copper (100) surface, bare before adsorption, with 1.0 × 10¹⁴ F atoms/cm² adsorbed, removal of one surface atom as CuF(g), 1.01 nm² cell | r2SCAN+rVV10 (remark: not checked against measurements; an upper bound) | lowest removal energy found among the sites, with any ligands supplied by the surface: 4.55 eV
α-quartz SiO2 [P3221], Al on Si's site next to interstitial K, charge +1, spin 1/2, about C1 symmetry, nucleus: Al with 4 O at 1.68 to 1.79 Å, part of the defect, 1.79 Å from the atom with the most spin | hybrid DFT (HSE06) (remark: HSE06, which gave the structure, may spread the hole too far) | aluminum-27 nuclear quadrupole coupling eQV_zz/h: 14.0 MHz | η_EFG: 0.71 | N↑ − N↓ in the atom's Voronoi cell: -0.013 electrons | PAW-sphere s spin population of the atom: -0.003 electrons | p-orbital spin population in the atom's PAW sphere: -0.007 electrons | integrated d spin density inside the atomic PAW sphere: -0.003 electrons
reaction Al(Me-amd)* → Al* + Me-amd* on Al/Cu-terminated η2-CuAl(001) (axes b < c < a), Me-amd: N,N'-dimethylacetamidinate | rev-vdW-DF2 (remark: the barrier may be far too high, as the path may not begin at the reactant's lowest pose; DFT didn't follow the whole path) | transition-state Al–N bond length for the bond being broken: 2.77 Å | abs(ν_imag) at the TS, rigid slab: 65 cm⁻¹ | net Bader charge of the adsorbate at the transition state: -0.51 e | zero-point energy correction to the forward activation energy: 0.01 eV
clean diamond(001)-2×1, neutral Ge atom on C's site, 1.01 nm² cell | r2SCAN+rVV10 (remark: its electronic state is in doubt) | q_Bader(Ge), second atomic layer: 1.58 e | Bader charge of the Ge atom (in the third atomic layer (between the dimer rows)): 1.68 e
diamond-cubic Ge, substitutional Mg dopant, at the measured lattice, charge -1, spin 1/2, about Cs symmetry, nucleus: Ge with 4 Ge at 2.44 to 2.46 Å, 6.32 Å from the atom with the most spin, mean of 2 alike | PBEsol on HSE06 geometries (remark: not fully relaxed; probably depends on the cell's size; sensitive to the k-mesh; the isotropic part lacks core polarization) | isotropic hyperfine coupling A_iso of the ⁷³Ge nucleus: -1.00 MHz | uniaxial part (A∥ − A_iso)/2 of the Ge-73 hyperfine tensor: -1.23 MHz
m-HfO2, Cu-Al pair (Cu_{i}–Al_{Hf}), charge -2 | DFT (r2SCAN) (remark: such values missed their lab check) | O 1s EB(defective) − EB(pristine) in the initial-state picture for an atom 1.5 Å from the defect centre: -0.37 eV | O 1s EB(defective) − EB(pristine) in the initial-state picture for an atom 1.8 Å from the defect centre: -0.29 eV | O 1s EB(defective) − EB(pristine) in the initial-state picture for an atom 2.2 Å from the defect centre: -0.45 eV | O 1s EB(defective) − EB(pristine) in the initial-state picture for an atom 2.3 Å from the defect centre: -0.53 eV | O 1s binding energy shift from the defect-free crystal in the initial-state approximation, for one atom 3.0 Å from the defect centre (lower value of 2 site types at this distance): -0.49 eV | initial-state ΔEB(O 1s) w.r.t. perfect crystal (one atom at r = 3.0 Å from defect center, higher-valued of 2 site types at this r): -0.28 eV
the reaction RhO(CH2CHCH2)* → Rh(CH2CHCH2)* + O* on Rh(100) | optB88-vdW//rev-vdW-DF2 (remark: the same calculation in rev-vdW-DF2 missed its lab check) | activation barrier relative to the adsorbed reactant: 0.18 eV
isolated Ti adatom on Pt(111) under 1.5% biaxial compressive strain | RPBE (remark: the same calculation in r2SCAN+rVV10 missed its lab check on metal adatoms) | adatom binding energy relative to the free atom (negative = bound): -6.214 eV